Simulation summary

HSE12 gives ScIn3O6 (P-6m2) a calculated bandgap of 3.29 eV.
HISS predicts that Hf₃STe₃Se₂ (P1) (remark: doubtful) has a calculated bandgap of 0.80 eV.
GGA-PBEsol predicts that V2Rh3 (Immm) (at 8 GPa) has a calculated bandgap of 0.00 eV.
r²SCAN predicts that Zr₂PtPdAl₂ (P6̄m2) (same cell size and shape as Zr₂PtPdGa₂) has a calculated bandgap of 0.00 eV.